InLa5Te8 (I-4) / r2SCAN+rVV10 shifted to the HSE06 gap / calculated onset above band gap: 0.60 eV / onset of direct absorption at 10 per μm: 1.85 eV / direct absorption at 589 nm: 8.3 per μm / efficiency of an ideal solar cell 0.5 μm thick by direct absorption: 17.7 %
Bi2Ca2OSr2 (I4/mmm) / r2SCAN+rVV10 shifted to the HSE06 gap / calculated onset above band gap: 0.15 eV / onset of direct absorption at 10 per μm: 2.29 eV / direct absorption at 589 nm: 6.5 per μm / efficiency of an ideal solar cell 0.5 μm thick by direct absorption: 27.9 %